Calculated properties

rev-vdW-DF2 predicts that the reaction Ir(hfac)(CO)2* → Ir(hfac)(CO)* + CO* on Ir(111) precovered with 5.6 NH per nm² (1.61 nm² cell, hfac: hexafluoroacetylacetonate) (remark: this method missed its lab check on clean surfaces' barriers; the layer rearranges into a lower form than its reference; the layer has a lower arrangement that the search missed; the barrier may be too high, as the path starts above the reactants' lowest state; counts from the reactant's rearranged layer; the top may be too high, as its layer is in a higher form than the reactant's; the search may have missed a lower arrangement of the layer) has a forward activation barrier from the adsorbed reactant of 0.80 eV.
optB88-vdW//rev-vdW-DF2 predicts that the step NH3* → NH2* + H* on TMM-precovered Ru(10-15) (2.2 TMM/nm²) (1.35 nm² cell, tmm: trimethylenemethane) (remark: the same calculation in rev-vdW-DF2 missed its lab check on clean surfaces' barriers; the layer rearranges into a lower form than its reference; the layer has a lower arrangement that the search missed; counts from the reactant's rearranged layer; the top may be too high, as its layer is in a higher form than the reactant's; the search may have missed a lower arrangement of the layer) has a forward activation barrier from the adsorbed reactant of 0.91 eV.
r²SCAN+rVV10//rev-vdW-DF2 predicts that the reaction Rh(CH2CHCHCH2)(Cp)* → Rh(Cp)* + CH2CHCHCH2* on Rh(111) (remark: the same calculation in rev-vdW-DF2 missed its lab check; an adsorbate's ring lies on the surface, and has nearly left its metal; DFT didn't follow the whole path; the slab's lower magnetic state isn't used) has a forward activation barrier from the adsorbed reactant of 0.70 eV.
RPBE//rev-vdW-DF2 predicts that the surface reaction CH3CH2I_ads → CH2CH2I_ads + H_ads on Mo(110) with 10.7 × 10¹⁴ cm⁻² of preadsorbed CO (1.12 nm² of surface per periodic cell) (remark: the barrier may be too high, as the path starts above the reactants' lowest state; further bonds break past the saddle; the reactant is unbound in this method, so this means little; the top lies below the separated reactants or products) has a forward activation barrier from the adsorbed reactant of 1.79 eV.